Simulation summary

Compound & Space group & System & Theory & Remark & Result \\
\hline
Ba2LaRuO6 & R-3 & Lu(Ba), on 1 of 6 sublattice sites & hybrid DFT (HSE06) & not the ground state; doubtful & calculated largest gap near E_F 1.289 eV \\
(001)-oriented Ca3RhCu surface & Pmmn & 12.9 Å thick film & SOGGA & - & electron work function 3.22 eV \\
Sr3IrO6 & R-3 & Cl substituting for O (site 1 of 2), 1 in 24 & mBEEF & not the ground state & calculated energy gap between occupied and unoccupied states 0.171 eV \\
(110)-oriented PdCu4Zn5 surface & P4/mmm & 4.2 Å thick film & r2SCAN+D3(BJ) & doubtful: the cells may differ in a second way, such as a distortion that only some of them made, so their differences needn't come from the stated change & electron work function 4.56 eV \\
TiCuSb & I4/mmm & - & hybrid DFT (HSE06) & - & density of electronic states g(E) within roughly 0.2 eV on either side of the Fermi level 0.403 states/eV per atom \\
(001)-oriented CuSn2 surface & Pnma & 17.6 Å thick film & HISS+SOC & doubtful: it includes the strain energy of another functional's geometry & E_surf 0.44 J/m² \\
Rb2MnHgCl6 & R-3 & - & DFT (r2SCAN) & not the ground state & net magnetization 0.50 μ_B/atom \\
monoclinic InNbO4 & - & Pd(In), on 1 of 4 sublattice sites & r2SCAN+rVV10 & doubtful & calculated largest gap near E_F 1.024 eV \\
Ru5Ni2Al7 & P4/mmm & - & BEEF-vdW & - & enthalpy of formation -0.69 eV/atom \\
CdGeO3 perovskite & Pnma & Bi(Ge), on 1 of 8 sublattice sites & DFT (r2SCAN) & - & net magnetic moment of the simulation cell (spin only) 0.926 μ_B; max. atomic spin moment m_s 0.144 μ_B \\
MnP-type IrSi & Pnma & (110) surface, 9.8 Å film & DFT (r2SCAN) & - & E_surf 2.23 J/m² \\
Mn2Fe5Co & P-6m2 & - & MACE-MPA-0 (machine-learned potential) & without LO-TO splitting & maximum zone-center phonon frequency (no LO-TO splitting) 253 1/cm \\
La6Rh2CoPt & R3 & Pd(Rh) (next to 1 Co and 6 La), on 1 of 8 sublattice sites & DFT (PBEsol) & - & density of electronic states g(E) within roughly 0.4 eV on either side of the Fermi level 0.752 states/eV per atom \\
SnSi4C5 & Cm & Sn(i) (q = 0), 30-atom supercell & DFT (r2SCAN) & - & maximum displacement of a host atom from its unrelaxed position 1.152 Å \\
Zr3SSe5 & Cm & - & GFN1-xTB (tight binding) & doubtful: it relaxed to a cell whose proportions differ from the given one's by over 8% & atomic volume 24.0 Å3/atom \\
alpha-SnO & P4/nmm & Fe(Sn), on 1 of 16 sublattice sites & HISS & - & net magnetic moment of the simulation cell (spin only) 4 μ_B; max. atomic spin moment m_s 3.543 μ_B \\
K5AuI4 & I4/mmm & neutral K vacancy (next to 6 I), 30-atom cell, from the pure elements & SevenNet-0 (machine-learned potential) & - & formation energy E_f 2.26 eV \\
Ag4SiGeS6 & P21 & - & DFT (r2SCAN) & - & enthalpy of formation -0.39 eV/atom \\
NiPd3Ti4 & Cm & - & EAM (force field) & doubtful & Debye temperature Θ_D from the average sound velocity 291.6 K \\
FePt2 & - & (10-10)-oriented film, ≈13 Å thick, Fe → Ru substitution at the outermost Fe sites & HISS & - & calculated bandgap energy 0.00 eV \\
Y3BiO4Se2 & Amm2 & - & SG4 & - & atomic volume 17.3 Å3/atom \\
Ti3O4 & I4/mmm & F(O) (4-fold site), on 1 of 20 sublattice sites & DFT (PBEsol) & - & density of electronic states g(E) within roughly 0.4 eV on either side of the Fermi level 0.397 states/eV per atom \\
Sr2Mg5Ag5 & Pmmm & - & DFT (r2SCAN) & - & atomic volume 23.4 Å3/atom \\
(100)-oriented ZrPt7Ge2 surface & I4/mmm & 8.0 Å thick film & hybrid DFT (HSE06) & - & density of electronic states g(E) within roughly 0.2 eV on either side of the Fermi level 0.288 states/eV per atom \\
BaMgAsH & P3m1 & - & DFT (PBEsol) & - & calculated E_g^dir 1.918 eV \\
(11-20)-oriented ScHf3C2S2 surface & P3m1 & 8.4 Å thick film & DFT (r2SCAN) & - & electron work function 3.36 eV \\
Mg3La3AuIn2 & P31m & neutral Mg-on-In antisite, 27-atom cell, from the pure elements & r2SCAN+SOC & - & formation energy E_f 1.59 eV \\
(010)-oriented Pb5SSe2Te2 surface & C2/m & 8.8 Å thick film & hybrid DFT (HSE06) & - & calculated E_g^dir 1.683 eV \\
YAlO3 & Pnma & Se substituting for Al, 1 in 8 & hybrid DFT (HSE06) & - & ΔE_sub 11.04 eV \\
(100)-oriented LaNi2SbN surface & Cmcm & 7.5 Å thick film & DFT (PBEsol) & - & electron work function 3.99 eV \\
alpha-CaB2H8 & Fddd & Ca(i) (q = 0), 44-atom supercell, referenced to the pure elements & AM05 & doubtful: it includes the strain energy of another functional's geometry & formation energy E_f 1.18 eV \\
UFe3B2 & P6/mmm & - & r2SCAN-L & - & density of electronic states g(E) within roughly 0.4 eV on either side of the Fermi level 0.729 states/eV per atom \\